We ran r²SCAN+U on barium manganese plutonium oxide (Ba3Mn2PuO9) (space group P-3m1, #164) and found that its formation energy is -2.8 eV per atom.
We ran r2SCAN on Ba3ZrIr2O9 (space group P63/mmc) and found that its nearest neighbours (Ir–O) is 2.01 Å, its nearest neighbours (Zr–O) is 2.09 Å and its nearest neighbours (Ba–O) is 2.83 Å.
We ran r²SCAN+rVV10 on cesium cerium uranium selenide (Cs2CeUSe6) (space group Fm-3m, #225) and found that its electrons per atom (filled shells, Cs 5p) is 6.0, its band centre from the valence band top (filled shells, Cs 5p) is -7.89 eV, its electrons per atom (filled shells, Ce 5d) is 2.2, its electrons per atom (filled shells, Ce 4f) is 1.1, its band centre from the valence band top (filled shells, Ce 4f) is -1.22 eV and its electrons per atom (filled shells, U 6d) is 2.9.
When Sr4RhTaO8 (space group Cmmm) is calculated with r²SCAN shifted to the HSE06 gap, the refractive index at long wavelengths is 2.04, the electronic permittivity is 4.17, the refractive index at 589 nm is 2.09, the birefringence at long wavelengths is 0.007, the birefringence at 589 nm is 0.011 and the Abbe number is 30.